Ag5F6 (C2/m) | r²SCAN | closest Ag–F contact distance: 2.26 Å